{"formula": "V2NbBaO8", "sg": "P-3m1", "xc": "HSE", "maximum absolute site-projected moment within V spheres [μ_B]": 0.24, "maximum absolute site-projected moment within Nb spheres [μ_B]": 0.23}
{"formula": "V2SiC", "sg": "P63/mmc", "xc": "r²SCAN", "D(E_F) [per eV per atom]": 0.48}
{"formula": "Ra4CaCu2O6(CO3)", "sg": "Amm2", "xc": "r²SCAN", "remark": "Its Cu is formally divalent, but has no moment here. Opposed spins weren't tried, and may lie lower and have a far wider gap, so this state and its values may be false", "calculated minimum direct band gap with spin-orbit coupling [eV]": 0.66}
{"formula": "Ir4ZrY3", "sg": "P4/mmm", "xc": "r²SCAN", "Zr–Ir nearest-neighbor distance [Å]": 2.81, "Y–Ir nearest-neighbor distance [Å]": 2.93}
{"formula": "Ba6Na2Si4O15", "sg": "P2_1/c", "xc": "r2SCAN shifted to the HSE06 gap", "direct-transition absorption onset at α = 1 × 10⁴ cm⁻¹ [eV]": 6.45, "calculated offset of the absorption onset above the band gap [eV]": 0.53, "direct-transition absorption onset at α = 10 × 10⁴ cm⁻¹ [eV]": 7.18, "absorption coefficient at 589 nm from direct transitions [per μm]": 0.00, "ideal solar conversion efficiency of a 0.5 micron thick PV cell without phonon-assisted absorption [%]": 0.0}
{"formula": "ZnMnCr2F8", "sg": "C2/m", "xc": "r2SCAN+U", "bulk modulus B_0 [GPa]": 93}
{"formula": "Sr2VB2O6", "sg": "R-3m", "xc": "r2SCAN+U", "m_e* in the ab plane [m₀]": 0.75, "c-axis electron effective mass [m₀]": 0.36}
{"formula": "AlRhZr", "sg": "Pnma", "xc": "r²SCAN", "unscreened plasma frequency [eV]": 3.41, "v_F,rms [×10⁵ m/s]": 3.87, "resistivity–mean free path product (ρλ) [×10⁻¹⁶ Ω m²]": 17.5, "minimum plasma frequency [eV]": 2.65, "maximum plasma frequency [eV]": 3.83, "resistivity scaling figure of merit ρλ for the best axis [×10⁻¹⁶ Ω m²]": 14.2}